HSE06 ΔSCF on r2SCAN+rVV10 geometries predicts that a Cl atom (bonded to Mo; one of 2 alike) of intact adsorbed MoOCl4 on a-HfO2 with OH coverage of 6.7 nm⁻² (coverage 0.84 per nm²) (remark: its lab check passed, but had no case like this; one small patch, and a learned potential made the glass; at best metastable, as a reacted form is lower; a bond of the surface opens; less sure, as electrons probably drifted into a level that the hole pulls down) has an EB(Cl 2p3/2) (adsorbate-free surface E_vac = 0, calibrated to one experimental line) of 203.40 eV. optB86b-vdW gives a stack of α-In2Se3-type In2S3 (fourfold side down), α-In2Se3-type In2S3 (fourfold side up) and α-In2Se3-type In2S3 (fourfold side up) (bottom to top) in AbBcA BaCcB CbAaC stacking (sites lettered from the bottom, anions in capitals) (remark: not checked against measurements; rough, as the gap is nearly or fully closed) a VBM relative to the vacuum level above of -4.523 eV and a vacuum-aligned CBM (top-side vacuum reference) of -4.547 eV. RPBE//rev-vdW-DF2 gives the reaction Al(CH2CHCH2)(C2H5)* → Al(C2H5)* + CH2CHCH2* on Al/Ir-terminated IrAl(110) (remark: this method puts whole depositions too far uphill) a reaction energy with each species adsorbed separately of -0.68 eV. PBEsol predicts that substitution of Ti by Si at the coherent interface formed by C54 TiSi2(001) and the O-terminated (0001) surface of α-quartz SiO2 (one antisite atom per 0.59 nm², matched at 1:1 surface cells, rotated by 0.1°, SiO2 strained by -2.9% and -3.4%, with a the shortest axis and c the longest) (remark: the same calculation in r2SCAN missed its lab check; an idealized interface, with no sites tried inside the SiO2; the conductor would break within itself first; the fracture surfaces are metastable; the bare oxygen-rich face may have a lower form) has a Rice–Wang strengthening energy per antisite atom on the TiSi2 fracture surface (positive if strengthening, negative if embrittling) of -1.68 eV. RPA@PBEsol//r2SCAN+rVV10 predicts that H2S adsorbed on Si0.5Ge0.5(100) with OH on the Si and H on the Ge of each dimer, on alternate sides of the row (coverage 0.82 per nm², intact) (remark: not checked against measurements; one random arrangement of the alloy) has a ΔE_ads (negative means binding) of -0.35 eV. PBE0-D3(BJ) predicts that gaseous GaF3(C2H4) has a Ga-F bond length (central atom to ligand) of 1.740 Å, a Ga-C bond length (central atom to ligand) of 2.474 Å, an intrinsic atomic orbital partial charge on the central gallium of 1.49 e and a Bader charge of the central Ga atom of 2.02 e. PW6B95-D3(BJ)//ωB97X-D3(BJ) predicts that the reactant complex of the gas-phase abstraction MoO2Cl2 + CH3 → MoO2Cl + CH3Cl (doublet) (remark: not checked against measurements) has a ΔH_298 with respect to the isolated reactants of -10.0 kJ/mol. r2SCAN+rVV10//rev-vdW-DF2 gives NHN/Rh(111) (remark: the same calculation in rev-vdW-DF2 missed its lab check; the slab's lower magnetic state isn't used) a formation energy (reference species: NH3(g), H2(g)) of 1.74 eV. r2SCAN + Boltzmann transport (3- and 4-phonon and isotope scattering) gives zinc-blende GaP (space group F-43m) (300 K, relaxation-time approximation) a phonon MFP Λ at κ_cum/κL = 10% of 66 nm, a phonon MFP Λ at κ_cum/κL = 50% of 770 nm and a phonon MFP Λ at κ_cum/κL = 90% of 4300 nm. r2SCAN+rVV10 predicts that Re_5 cluster on graphene (lowest form found, unreacted with the surface) (remark: this method missed its lab check) has a −E_form per atom of the adsorbed cluster, relative to isolated adatoms (positive = stable) of 3.75 eV, an E_(N−1) + E1 − EN (adsorbed clusters and isolated adatom) of 5.32 eV, a formation energy per atom with respect to bulk metal of 4.00 eV, a per-atom atomisation energy of the adsorbed cluster into gas-phase atoms, leaving the clean slab of 3.96 eV and a fragmentation energy, N → 3 + 2 atoms, both fragments adsorbed of 5.55 eV. PBE0-D3(BJ)//ωB97X-D3(BJ) predicts that the gas-phase dissociative electron attachment e⁻ + Ru(Me-amd)2(CO)2 → Ru(Me-amd)(CO)2 + Me-amd⁻ (Me-amd: N,N'-dimethylacetamidinato) (remark: not checked against measurements) has a thermochemical reaction threshold ΔE(0 K) of 1.39 eV. binary-encounter-Bethe (BEB) theory on Hartree-Fock orbitals with an ωB97M-V threshold predicts that gaseous CHI (name: iodomethylene) (remark: not checked against measurements; a ground state's spin is unsure) has a total cross section for ionization by electron impact at 10 eV of 0.177 Å², a total cross section for ionization by electron impact at 12 eV of 0.741 Å², a total cross section for ionization by electron impact at 15 eV of 2.06 Å², a total cross section for ionization by electron impact at 20 eV of 3.94 Å², a total cross section for ionization by electron impact at 30 eV of 6.10 Å² and a total cross section for ionization by electron impact at 50 eV of 7.48 Å². optB88-vdW//r2SCAN+rVV10 predicts that the reaction [C6H6N]* + GaMe3 → Me* + [C6H6N]GaMe2 (GaMe3 = trimethylgallium) at a full inhibitor layer of aniline (bound by aniline + OH* → C6H6N* + H2O; 4.5 per nm²), less one molecule per cell, on amorphous Al2O3 with 7.2 OH per nm² (1.11 nm² cell) (remark: not checked against measurements; an unconfirmed saddle; one patch of a glass that a learned potential made; the slab has a lower form) has a saddle-point energy relative to the isolated reactants of 0.25 eV and a ΔE‡ (from the adsorbed state) of 1.27 eV. r2SCAN+rVV10//rev-vdW-DF2 predicts that the reaction Cu(hfac)2(g) + 4 AlH3(N(CH3)3)(g) → CuAl2(s) + 2 AlH2(hfac)(g) + 4 N(CH3)3(g) + 4 H2(g) (hfac: hexafluoroacetylacetonate) (remark: this method missed its lab check, putting depositions too far uphill) has a reaction energy (electronic) of -3.09 eV, a ΔrG at 200 °C, pi = 1 bar for every gas of -6.41 eV, a ΔrG at 300 °C, pi = 1 bar for every gas of -7.05 eV and a ΔrG at 400 °C, pi = 1 bar for every gas of -7.69 eV. r2SCAN+rVV10 on rev-vdW-DF2 geometries predicts that one Y atom on a free-standing 1H-TaS2 monolayer with a top-bottom S vacancy pair at the closest possible separation (remark: not checked against measurements; noisy, as this method makes the sheet falsely magnetic) has an out-of-plane migration barrier through the layer from the landing site of 2.66 eV. r²SCAN gives a single Cl-for-O substitution in an amorphous oxide with cation composition In:Ga:Zn = 2:2:1 (at an O site originally bonded to Ga at 1.93 Å, In at 2.09 Å, Zn at 2.15 Å, In at 2.15 Å) (remark: a learned potential made the glass; not checked against measurements; one site in one model; in a larger cell the conduction band may take its electrons; includes a lasting rearrangement of the glass) a (1+/1−) defect level below the bottom of the conduction band of -0.62 eV.